[a learned potential, which relaxed it where DFT didn't] Sr4MnO5 (P-3m1, trigonal): average atomic volume at the MLIP-relaxed geometry = 16.55 A^3/atom, E_form (relaxed and evaluated with an ML potential) = -2.736 eV/atom, MLIP E_hull (MLIP-relaxed structure) = 119 meV atom⁻¹
[a learned potential, which relaxed it where DFT didn't] Na3Ni2Mn3O8 (R-3, rhombohedral): average atomic volume at the MLIP-relaxed geometry = 9.96 A^3/atom, E_form (relaxed and evaluated with an ML potential) = -1.797 eV/atom, MLIP E_hull (MLIP-relaxed structure) = 60 meV atom⁻¹
[a learned potential, which relaxed it where DFT didn't] Cs4CuHgO4 (C2/c, monoclinic): average atomic volume at the MLIP-relaxed geometry = 26.81 A^3/atom, E_form (relaxed and evaluated with an ML potential) = -1.115 eV/atom, MLIP E_hull (MLIP-relaxed structure) = 87 meV atom⁻¹
[the learned potential PET-MAD, at its own relaxed structure and not DFT's] AgMgZrF7 (P-1, triclinic): average atomic volume at the MLIP-relaxed geometry = 11.96 A^3/atom, E_form (relaxed and evaluated with an ML potential) = -3.429 eV/atom, MLIP E_hull (MLIP-relaxed structure) = 7 meV atom⁻¹
[a learned potential, which relaxed it where DFT didn't] antimony trisulfide (P21/m, monoclinic): average atomic volume at the MLIP-relaxed geometry = 25.02 A^3/atom, E_form (relaxed and evaluated with an ML potential) = -0.288 eV/atom, MLIP E_hull (MLIP-relaxed structure) = 26 meV atom⁻¹
[a learned potential, which relaxed it where DFT didn't] W2MoB (Amm2): average atomic volume at the MLIP-relaxed geometry = 13.50 A^3/atom, E_form (relaxed and evaluated with an ML potential) = 0.127 eV/atom, MLIP E_hull (MLIP-relaxed structure) = 371 meV atom⁻¹
[the learned potential PET-MAD, at its own relaxed structure and not DFT's] KNbO2 (P63/mmc, hexagonal): average atomic volume at the MLIP-relaxed geometry = 12.69 A^3/atom, E_form (relaxed and evaluated with an ML potential) = -2.344 eV/atom, MLIP E_hull (MLIP-relaxed structure) = -18 meV atom⁻¹
[the learned potential PET-OMATPES, at its own relaxed structure and not DFT's] Ta3Mo3NiP2 (P-62m, hexagonal): average atomic volume at the MLIP-relaxed geometry = 14.87 A^3/atom, E_form (relaxed and evaluated with an ML potential) = -0.432 eV/atom, MLIP E_hull (MLIP-relaxed structure) = 133 meV atom⁻¹